Computed values

| Formula | Symmetry | Theory | Remark | Formation energy [eV/atom] |
|---|---|---|---|---|
| Mg1 V5 | Cmmm, orthorhombic | PET-MAD-S 1.6 (machine-learned potential) | - | 0.2 |
| Ag2 Ca3 Ga1 | Cmmm, orthorhombic | BEEF-vdW | - | -0.4 |
| Br6 Cs1 In2 Y1 | R3, rhombohedral | optB86b-vdW | doubtful: it includes the strain energy of another functional's geometry | -1.6 |
| As1 Zr2 | I4/mmm, tetragonal | MS2 | doubtful: it includes the strain energy of another functional's geometry | -1.0 |
| Hf1 S4 Ti1 | P2/m, monoclinic | vdW-DF3-opt2 | doubtful: it includes the strain energy of another functional's geometry | -1.6 |
| Hg1 Mg1 S2 | I4_1/amd, tetragonal | BEEF-vdW | - | -0.7 |
| In2 Pt1 Rh1 Ti2 | P-6m2, hexagonal | DFT-r2SCAN | - | -0.6 |
| Al3 As4 Ga1 In2 Sb2 | Cm, monoclinic | DFT-HSE06 | - | -0.4 |
| F6 W1 Yb1 | Fm-3m, cubic | DFT-HSE06 | - | -2.8 |
| Lu1 Nb2 O8 Y1 | Cm, monoclinic | DFT-r2SCAN | - | -3.3 |
| Ga1 Ge1 Nb10 | C2/m, monoclinic | DFT-HSE06 | - | -0.2 |
| Ni1 Pd2 Si6 | P-3m1, trigonal | DFT-r2SCAN | - | -0.2 |
| Ag2MnSbS4 | I-42m | DFT-HSE06 | - | -0.4 |
| F2 O3 Sr2 Ti1 | P4/nmm, tetragonal | DFT-PBEsol | - | -3.4 |
| AlSbSe3 | C2/m | rVV10 | - | -0.4 |
| Cu2 S2 Se2 Sn1 Zn1 | Fmm2, orthorhombic | OFR2 | doubtful: it includes the strain energy of another functional's geometry | -0.5 |
| Rh2ZnGa | P4/mmm | r2SCAN+D3(BJ) | - | -0.7 |
| Br6 Cs2 In1 Sc1 | R-3, rhombohedral | DFT (LDA) | doubtful: it includes the strain energy of another functional's geometry | -1.8 |
| F6 Na2 Pb1 Zn1 | Fm-3m, cubic | DFT-PBEsol | - | -2.3 |
| Bi4 Ca1 Mg5 | P-3m1, trigonal | MS1 | - | -0.4 |
| Cd3 Mg1 S1 Te3 | R3m, rhombohedral | DFT-PBEsol | - | -0.5 |
| Al1 Ga1 In2 N4 | Pm, monoclinic | DFT-PBEsol | - | -0.4 |
| P1 Sb1 Sn1 Sr2 | P2_1/m, monoclinic | r2SCAN+D3(BJ) | doubtful: it includes the strain energy of another functional's geometry | -0.9 |
| Cu1 O3 Ru1 | Pmmm, orthorhombic | RPA@r2SCAN | - | -0.7 |